crystal	symmetry	case	method	remark	result
VCdBr4	C2/m	spins up-up-down	DSH	-	maximum local spin moment 2.721 μB
BaAs3	P21/c	-	DFT-PBEsol	doubtful	orientationally averaged effective hole mass (harmonic average) 0.546 m_0